DFT results

CdMn2O4 (space group #141) by r2SCAN+U shifted to the HSE06 gap → long-wavelength index of refraction 2.13, ε∞ 4.53, refractive index at a wavelength of 589 nm 2.22, static electronic birefringence 0.246, double refraction for 589 nm light 0.255, Abbe number Vd 15
Na3VCl6 (space group #5) by r2SCAN+SOC → V orbital moment for magnetization along [1 0 0.03] -0.037 Bohr magnetons, V orbital magnetic moment (spin quantization axis along b) -0.036 Bohr magnetons
BaV2O6 (space group #12) by r2SCAN → number of electrons in occupied 5p states per Ba atom 5.9, centroid of the occupied Ba 5p PDOS (E_VBM = 0) -9.85 eV, number of electrons in occupied 3d states per V atom 2.9, centroid of the occupied V 3d PDOS (E_VBM = 0) -2.81 eV, number of electrons in occupied 2p states per O atom 4.8, centroid of the occupied O 2p PDOS (E_VBM = 0) -1.81 eV
AuSe2 (space group #11) by r2SCAN → mean Bader basin volume V_Bader of Au 23.4 Å3, mean Bader basin volume V_Bader of Se 24.3 Å3
BaCu3In2 (space group #63) by r2SCAN → Ba 5d contribution to N(EF) in states per eV per Ba atom 0.60, Cu 3d contribution to N(EF) in states per eV per Cu atom 0.098, In 5s contribution to N(EF) in states per eV per In atom 0.056, In 5p contribution to N(EF) in states per eV per In atom 0.60
PtSn2Bi2Se2 (space group #12) by r2SCAN+rVV10 → ε1 at 633 nm 6.8, optical dielectric constant (imaginary part, 633 nm) 23
ScZr5 (space group P-62m) by r2SCAN → smallest zirconium–zirconium separation d_min 3.17 Å, closest Sc–Zr contact distance 3.19 Å
Rb2CaYbBi2 (space group P-4m2) by r2SCAN+rVV10 → mean Bader charge on rubidium atoms 0.72 e, mean Bader charge on calcium atoms 1.34 e, mean Bader charge on ytterbium atoms 1.22 e, mean Bader charge on bismuth atoms -2.01 e